We ran DFT (PBEsol) on the barium strontium tin sulfide BaSrSnS4 (space group I4mm, no. 107) and found that its enthalpy of formation is -1.33 eV per atom.
We ran DFT (PBEsol) on Cd2Pb3Se2Te3 (space group R3m, no. 160) and found that its enthalpy of formation is -0.39 eV per atom.